Simulation summary

formula, system, method, remark, "transition-state energy relative to that on the clean surface, both referenced to the gas phase [eV]"
decomposition of adsorbed SiH3CH3 to adsorbed SiH2CH3 and adsorbed H on silicon-terminated C54 TiSi2(111) with 15.4 preadsorbed fluorine atoms per square nanometer, surface cell area 1.36 nm², r2SCAN+rVV10//rev-vdW-DF2, "the same calculation in rev-vdW-DF2 missed its lab check on clean surfaces' barriers; the layer has a lower arrangement that the search missed; the surface itself rearranges; counts from the reactant's rearranged layer; the top may be too high, as its layer is in a higher form than the reactant's; may include a further rebuilding of the surface; it binds differently on the clean surface; the clean surface's value is doubtful", 2.29
reaction MoO2(acac)2* + H* → MoO2(acac)* + Hacac* on Mo(321) precovered with 7.8 H per nm², "1.67 nm² cell, Hacac: acetylacetone (enol), acac: acetylacetonate", rev-vdW-DF2, "this method missed its lab check on clean surfaces' barriers; the barrier may be far too high, as the path may not begin at the reactant's lowest pose; the clean surface was searched harder than the layer; DFT didn't follow the whole path; the clean surface's cell may differ in width; the clean surface's value is doubtful; it binds differently on the clean surface", 0.49
reaction (CH3)2NNH2* → N(CH3)2* + NH2* on Ru(0001) precovered with 1.3 cod per nm², "1.59 nm² cell, cod: 1,5-cyclooctadiene", r2SCAN+rVV10//rev-vdW-DF2, the same calculation in rev-vdW-DF2 missed its lab check on clean surfaces' barriers; the clean surface's cell may differ in width, 0.37
reaction Rh(acac)(cod)* + O* → Rh(cyclo[CH2CH2CHCHCH2CHCHCH])(acac)* + OH* on Rh(111) precovered with 5.1 O per nm², "1.57 nm² cell, acac: acetylacetonate, cod: 1,5-cyclooctadiene", r2SCAN+rVV10//rev-vdW-DF2, the same calculation in rev-vdW-DF2 missed its lab check on clean surfaces' barriers; the slab's lower magnetic state isn't used; the clean surface's cell may differ in width; it binds differently on the clean surface, 0.86